## Cu (111), bare, ethanol adsorbed, surface cell area 0.88 nm²
r²SCAN+rVV10 results
shortest distance from the molecule's O to the surface's Cu: 2.19 Å
net Bader charge of the adsorbed molecule: 0.00 e